First-principles data

Calculations on the etch step *WCl5 + *Cl → WCl6(g) (the W is an adatom, and takes Cl from the terrace) on W(110) bearing 5.3 terrace Cl per nm² (surface area of 1.13 nm² per cell) with r²SCAN+rVV10 yield a tungsten-chlorine distance in the transition-state geometry, for the bond that forms of 2.70 angstrom, a r‡(W-Cl), shorter of two cleaved bonds of 4.14 angstrom, a r‡(W-Cl), longer of two cleaved bonds of 4.42 angstrom and a minimum possible magnitude of the TS imaginary frequency of 46 cm-1.